{"compound": "low-density amorphous InGaZnO4 (4.75 g/cm³)", "system": "O atom (bonded to 3 In; 3.08 Å from the defect) at interstitial H (charge +1; as a hydroxyl; nearest metals Ga at 2.5 Å, In at 2.8 Å, In at 2.9 Å, In at 3.0 Å and In at 3.0 Å)", "method": "r2SCAN", "remark": "such values missed their lab check; a learned potential made the glass; includes a lasting rearrangement of the glass; the sign means little, as η is near 1", "NQCC C_Q for ¹⁷O [MHz]": 4.18, "EFG asymmetry parameter η": 0.92}